Formula  Symmetry  System  Functional  Remark  Result
Sb$_2$Te$_3$ (diantimony tritelluride)  -  Sb PKA, tetradymite structure, bonded to 6 Te, 140-atom cell at 0 K, at r2SCAN+rVV10's lattice, kicked along [-0.07 1 -0.93 -0.04], 44° from pointing at a bonded neighbour, on a line that passes 2.0 Å from the Sb atom 3.8 Å ahead, one trajectory after a recoil of 9.95 eV  r2SCAN molecular dynamics  -  potential energy over the perfect crystal's (at 79.49 fs) 3.70 eV; potential energy over the perfect crystal's (at 114.15 fs) 6.01 eV; potential energy over the perfect crystal's (at 173.26 fs) 6.80 eV; potential energy over the perfect crystal's (at 255.76 fs) 6.96 eV; potential energy over the perfect crystal's (at 383.26 fs) 6.26 eV; potential energy over the perfect crystal's (at 578.26 fs) 5.58 eV
TiN  Fm-3m  B step (close-packed, with a triangular microfacet) on the Ti-ended (111) surface, unreconstructed, one layer high, from the vicinal (332) surface with terraces 13.8 Å wide, lowest-energy edge termination in PBEsol at midway chemical potentials, whose least coordinated atom is Ti with 3 neighbours, with 0.67 more N atoms per period than the crystal and its terraces would have  r2SCAN+rVV10 on rescaled PBEsol geometries  run without spin, though a magnetic state lies lower; such dipoles came out smaller than the few measured ones  step dipole moment per period (positive if it lowers the work function) 0.448 D
aqueous etch step in which water, assisted by H$_3$PO$_4$, cleaves the Si-Si bond of the Si cluster model SiH$_2$(OH)-SiH$_3$  -  3 further explicit waters, etchant at 1 mol/L, direct path with no adduct  ωB97M-V/SMD//B3LYP-D4  this method missed its lab check; the change with temperature is unreliable  Gibbs energy barrier at 80 °C (largest rise from the reactants or any minimum reached first) 125.3 kJ/mol; log10 of the Eyring rate per bond in s⁻¹ (80 °C, 1 mol/L of etchant) -5.7; Gibbs energy barrier at 160 °C (largest rise from the reactants or any minimum reached first) 141.3 kJ/mol; log10 of the Eyring rate per bond in s⁻¹ (160 °C, 1 mol/L of etchant) -4.1
CdTe (cadmium(II) telluride)  -  Al interstitial ($\mathrm{Al_{i}}$)  DD-RSH-CAM  a lower state may be missing; spin-orbit coupling matters here, and is left out; a charge may not be stable; the guest may have taken a host atom's site; this method missed its lab check  transition level above valence band (+3/+2) 1.03 eV; transition level below conduction band (+3/+2) 0.93 eV; transition level above valence band (+2/+1) 1.13 eV; transition level below conduction band (+2/+1) 0.84 eV
amorphous In-Ga oxide (In:Ga = 2:1)  -  O atom (bonded to 2 In and 2 Ga; 3.01 Å from the defect) at interstitial H (charge -1; as a hydroxyl; nearest metals Ga at 2.4 Å, In at 2.5 Å, In at 2.7 Å, In at 2.7 Å and In at 2.8 Å)  HSE06 on r2SCAN geometries  such values missed their lab check; a learned potential made the glass; metals trap two of the electrons, and in HSE06 such forms are almost never as stable as charge +1  quadrupole coupling C_Q of ¹⁷O 2.50 MHz
(10$\bar{1}$0) surface of GaN with one OH bonded to each outermost gallium atom and one H to each outermost nitrogen atom  -  etch step *NH + HI(g) → I (on 1 Ga) + *NH-H (HI splitting its H-I bond), 0.99 nm² cell  rev-vdW-DF2//r2SCAN+rVV10  not checked against measurements  reaction energy (from the separated reactants to the product) 0.93 eV
4H-carborundum  -  complex of the C vacancy and vanadium substituting for Si, 4H polytype, charge 0, spin 1/2, on the hexagonal site of C and the hexagonal site of Si, about Cs symmetry, nucleus: C with 3 Si at 1.86 to 1.89 Å and 1 V at 2.05 Å, 2.05 Å from the atom with the most spin, mean of 2 alike  HSE  -  isotropic ¹³C hyperfine coupling a -24.1 MHz; axial ¹³C hyperfine coupling b (A∥ = a + 2b) -0.52 MHz; net spin on the atom (in its Voronoi cell) -0.018 electrons; net s spin on the atom (in its PAW sphere) -0.004 electrons; net p spin on the atom (in its PAW sphere) -0.021 electrons
interstitial H near the interface of SiO2 on the polar faces of 4H-SiC (model 3)  -  2.3 Å into the 4H-SiC from interface 2, the C face, (000-1), of 4H-SiC against SiO2, bonded to 1 C at charge +1, bonded to 3 Si at charge -1, Fermi level at the VBM of 4H-SiC, against H2 molecules  r²SCAN  one site in one model; not checked against measurements  formation energy (charge +1) 0.43 eV; formation energy (charge 0) 2.71 eV
gaseous AlMe2(NHtBu)  -  name: (tert-butylamido)dimethylaluminium  CCSD(T)//ωB97X-D3(BJ)  not checked against measurements; the ion is at best metastable  adiabatic electron affinity -0.19 eV; anion vertical detachment energy 0.48 eV
monoclinic zirconium(IV) oxide  -  vacancy-Sc pair ($\mathrm{V_{O}}$–$\mathrm{Sc_{Zr}}$), charge +1, on the O site with 3 Zr at 2.05 to 2.16 Å, atom: O with 2 Zr at 2.01 to 2.12 Å and 1 Sc at 2.14 Å, 2.1 Å from the defect  r2SCAN ΔSCF  such values missed their lab check  core-level O 1s binding-energy shift (relative to the same site in the perfect crystal) 0.20 eV; core-level O 1s binding-energy shift (relative to the mean over O's sites in the perfect crystal) -0.02 eV; initial-state part of the O 1s shift (relative to the same site in the perfect crystal) 0.24 eV; final-state (screening) part of the O 1s shift (relative to the same site in the perfect crystal) -0.04 eV
pristine Al(111) slab  -  band of the rock of CH3 bonded to N (the 3rd highest in wavenumber of 4 such; 2 modes per cell) at the reacting site after the step SiMe3(NMe2) → SiMe3* + NMe2*, 1.1 nm² cell  rev-vdW-DF2  not checked against measurements; the product may have lower forms  infrared intensity (per cell, field normal to the surface) 0.0 km/mol
amorphous In-Ga oxide (In:Ga = 1:2)  -  O atom (bonded to 3 Ga; 3.10 Å from the defect) at an O vacancy (charge +2; the missing O was bonded to 1 In and 2 Ga; nearest metals Ga at 2.1 Å, Ga at 2.4 Å, Ga at 2.8 Å, In at 3.2 Å and Ga at 3.4 Å)  HSE06 on r2SCAN geometries  such values missed their lab check; a learned potential made the glass; includes a lasting rearrangement of the glass  quadrupole coupling C_Q of ¹⁷O 6.38 MHz
a-InGaZnO (In:Ga:Zn = 3:1:2)  -  O atom (bonded to 1 Ga and 3 Zn; 3.61 Å from the defect) at an O vacancy (charge +2; the missing O was bonded to 1 In, 1 Ga and 1 Zn; nearest metals Zn at 1.8 Å, Ga at 2.0 Å, In at 2.6 Å, In at 3.3 Å and In at 3.4 Å)  LAK on r2SCAN geometries  such values missed their lab check; a learned potential made the glass; the structure isn't a minimum in HSE06  quadrupole coupling C_Q of ¹⁷O -3.13 MHz
cubic W (wolfram)  Pm$\bar{3}$n  vacancy-assisted Zr migration, on W's site, paired with a vacancy of W  r²SCAN  -  Bader charge of Zr (at the transition state) 1.21 e; magnetic moment of Zr (at the transition state) 0 μB; relaxation volume (at the transition state) -0.9 Å³; shortest Zr-W distance (at the transition state) 2.57 Å
transition state of the gas-phase reaction Hf(MeCp)2(CH3)2 + Si(OH)(CH3)(OSiH3)2 → Hf(OSi(CH3)(OSiH3)2)(MeCp)2(CH3) + CH4  -  singlet path; second reactant: a molecular model of a silanol beside a methyl; surface modeled: a low-k organosilicate  ωB97X-D3(BJ)  -  magnitude of the imaginary frequency 316 cm-1; Hf-H distance (additional bond between the two reactants) 2.23 Å; Hf-H Mayer bond order (additional bond between the two reactants) 0.13; total Hirshfeld charge on the first reactant's atoms 0.04 e
CuAl2  I4/mcm  randomly placed Ti atoms on Al sites, 6.2 per 100 lattice sites, or 9% of the Al sites  LDA on PBEsol geometries  -  density of states at the Fermi level 0.41 states/(eV atom)
As on Ga's site in free-standing monolayer GaS  -  -  dielectric-dependent range-separated hybrid r2SCAN  -  most stable charge with Fermi level in mid gap 0.00 e; highest stable charge 2 e; lowest stable charge -2 e
HfF4(100) with one added HfF4 unit  -  reaction Hf(CO)2* + 4 F* → HfF4(CO)2(g) at the added Hf atom (originally bonded to 6 F), 1.52 nm² cell  rev-vdW-DF2//r2SCAN+rVV10  not checked against measurements  desorption energy of the etch product 1.62 eV
a-InGaZnO (In:Ga:Zn = 2:1:2)  -  O atom (bonded to 2 In, 1 Ga and 1 Zn; to 2 In and 1 Ga without the defect; 2.48 Å from the defect) at an O vacancy holding two H (charge 0; as two H on metals; the missing O was bonded to 1 In, 1 Ga and 1 Zn; nearest metals Ga at 1.7 Å, Zn at 2.1 Å, In at 2.2 Å, Zn at 3.4 Å and Ga at 3.5 Å)  r²SCAN  not checked against measurements; a learned potential made the glass; with the core hole its sign may differ  initial-state O 1s binding-energy shift (relative to its element's mean in the defect-free film) 0.24 eV; initial-state O 1s binding-energy shift (relative to the same atom without the defect) -0.10 eV
cubic Pt (platinum)  Fm$\bar{3}$m  Zr_Pt at the 60° 1/2⟨110⟩ dislocation, Burgers vector 1/2⟨110⟩, line along ⟨110⟩, glide plane (111), one defect per 8.3 Å of line  GGA-PBEsol  -  distance from Zr to its nearest atom (in the bulk) 2.75 Å; Löwdin charge of Zr (in the bulk) 0.10 e
amorphous SiO2 with 4.1 OH per nm²  -  Ru atom (bonded to 2 O of the surface) of the adsorbed product of the step O-H* + O-Ru(C5H5)* → (O)2Ru* + CpH (earlier: RuCp2 binds at O-H and loses Cp as CpH), coverage 0.69 per nm²  r2SCAN ΔSCF on r2SCAN+rVV10 geometries  not checked against measurements; one small patch, and a learned potential made the glass; the surface is metastable, as it has a lower form; the product may have lower forms; about the mean of a spin-split line; functionals disagree widely; less sure for a transition metal in a compound  initial-state part of the Ru 3d5/2 shift (relative to Ru bonded to 10 C in gaseous RuCp2) 3.01 eV
thermally driven ALD of MoSi$_2$ on Si-terminated tetragonal-phase MoSi$_2$(112) with Mo((CH$_3$)$_3$CN)2(N(CH$_3$)$_2$)2 in the first half-cycle and SiH$_3$CH$_3$ in the second  -  doses: 10 Pa for 2 s then 100 Pa for 10 s, with 5 s purges  a mean-field microkinetic model on r2SCAN+rVV10//rev-vdW-DF2 (worse than guessing on published processes)  this model missed its lab check; growth from the precursor alone may be false; the model has no sink for the precursor's carbon, so any that stays limits growth; saturation is unsure, as dense layers rebuild the surface; no growth of MoSi2, with solid Si3N4 favoured; that may be false, as this functional puts deposition too far uphill  net Mo growth per cycle (400 °C) 0.0057 atoms/nm²; net Si growth per cycle (400 °C) 0.011 atoms/nm²
gas-phase dissociative electron attachment e⁻ + Hf(NMe2)3(OAc) → Hf(NMe2)3⁻ + OAc  -  -  ωB97M-V//ωB97X-D3(BJ)  not checked against measurements  thermochemical threshold energy at 0 K 5.92 eV
reaction MoH2Cp2(g) + 2/3 CH3OH(g) → Mo(s) + 10/3 CH3CCH(g) + 2/3 HCHO(g)  -  -  CCSD(T) with measured sublimation enthalpies  -  reaction enthalpy at 298 K 4.23 eV